DFT results

Ir2B3 [P63/mmc] / r²SCAN / K0: 302 GPa
CsNaCdTe2 [I-4m2] / PBEsol / K0: 18 GPa
Sr2Ru4Si2AsP [Amm2] / PET-OMat-S (machine-learned potential) / K0: 79 GPa
La2SSeH2 [P-3m1] / PBEsol / K0: 83 GPa
CsRb3Te2 [P-4m2] / WC / K0: 12 GPa
Ir5LiAl4 [P4/mmm] / PET-MAD-S 1.6 (machine-learned potential) / K0: 197 GPa
BaLaCuS4 [I4mm] / MACE-MPA-0 (machine-learned potential) / K0: 62 GPa
Hg3Zn4Te7 [I-4m2] / Stillinger-Weber (force field) / K0: 48 GPa
HfVS4 [P2/m] / rVV10 / K0: 42 GPa
Cs3KAuCl3 [P4/mmm] / MACE-MPA-0 (machine-learned potential) / K0: 13 GPa
K3RbIn2Sb2 [Pm] / MACE-MPA-0 (machine-learned potential) / K0: 13 GPa
BaNbBiO6 [P312] / PBEsol / K0: 79 GPa
SrAg2S2 [P-3m1] / PBEsol / K0: 66 GPa
AuAgSn4 [P2/m] / PBEsol / K0: 71 GPa
Ba2SeH2 [P-3m1] / PBEsol / K0: 34 GPa
Ta2V3Ge [R-3m] / PBEsol / K0: 206 GPa
RuRhCdSn [F-43m] / rev-vdW-DF2 / K0: 174 GPa
RhCu2Ag2 [C2/m] / MACE-MPA-0 (machine-learned potential) / K0: 118 GPa
Sr2Pd [I4/mcm] / PBEsol / K0: 30 GPa
Ti2VCu [P42/mmc] / PET-MAD-S 1.6 (machine-learned potential) / K0: 118 GPa
Ga2AlPSb2 [P3m1] / HSE06 / K0: 61 GPa
PdAuAgIn [Pmmm] / PET-OMat-S (machine-learned potential) / K0: 111 GPa
GeAlGaO4 [Cc] / MACE-MPA-0 (machine-learned potential) / K0: 55 GPa
NbAl3 [R-3m] / PET-OMAD-S (machine-learned potential) / K0: 112 GPa